DFT results

Calculations on Tm$_2$ZrNi$_2$ (space group No. 58) with r²SCAN yield a bulk elastic modulus of 77 GPa.

With r²SCAN, we obtain for Zr$_{19}$N$_{20}$ (space group No. 166) an E$_{form}$ of -1.87 eV/atom.

Calculations on Cs3ScBr6 (space group R-3c) with r2SCAN+rVV10 yield a G-modulus of 5 GPa and an E-modulus of 13 GPa.

Calculations on LiBaMgRuSi (space group No. 129) with r²SCAN yield a bulk elastic modulus of 41 GPa.

Calculations on Ru$_2$ZrSi (space group No. 225) with DD-RSH-CAM with spin-orbit coupling yield a computed bandgap energy of 0.68 eV.

With r²SCAN, we obtain for the neutral point defect $\mathrm{V_{Te}}$ in Ca$_4$SiTe$_2$ (space group No. 9) a vacancy-induced change in total magnetic moment of 0.00 μ_B.

With r²SCAN, we obtain for Sc3Ag2Zn2 (space group I4mm) a magnetic moment of 0.00 μ_B/atom.

With r2SCANh, we obtain for YAl$_2$N$_3$ (space group No. 36) a magnetic moment of 0.00 μ_B/atom.

Calculations on La2LuAlSi2O10 (space group P-1) with a calculation of Ce³⁺'s light (r2SCAN+U ΔSCF and a learned potential's force constants) (remark: in a strongly distorted host) yield a width of each of the two Ce³⁺ emission bands at room temperature of 203 meV.

With r²SCAN, we obtain for Cr$_3$C$_6$Sb$_2$Te$_2$ (space group No. 164) a volume of 18.7 Å³/atom.

With r²SCAN, we obtain for cesium nitrite (space group No. 152) a stabilisation energy of the self-trapped hole relative to the delocalised hole of 1.60 eV and an energy of the self-trapped hole level above the valence band maximum of 3.14 eV.

With r²SCAN, we obtain for 6H-perovskite Ba$_3$CeIr$_2$O$_9$ a computed bandgap energy of 0.37 eV.

With r²SCAN, we obtain for Ca2Cd2ZrSi3O12 (space group I41/acd) a density of 4.80 g/cm³, an energy relative to the most stable decomposition products of 89 meV per atom and a cohesive energy of 5.84 eV/atom.

Calculations on Cu4Hf3O8 (space group R-3m) with r²SCAN yield a volume of 13.9 Å³/atom.

Calculations on GaSiAs (space group No. 44) with r²SCAN yield a G-modulus of 54 GPa and an E-modulus of 132 GPa.

With HSE06 fit to orders, Monte Carlo, we obtain for Cu$_2$Mo$_3$O$_{12}$ (space group No. 167) (transition: Curie) a Curie temperature T$_C$ from exchange parameters fitted to HSE06 energies of magnetic configurations of 30 K.